{"compound": "BN", "space_group": "F-43m", "system": "interstitial Mn atom", "method": "r2SCAN", "nearest-neighbor Mn-B distance (charge state +2) [Å]": 1.81, "nearest-neighbor Mn-B distance (charge state +1) [Å]": 1.78, "nearest-neighbor Mn-B distance (charge state 0) [Å]": 1.78, "nearest-neighbor Mn-B distance (charge state -1) [Å]": 1.81}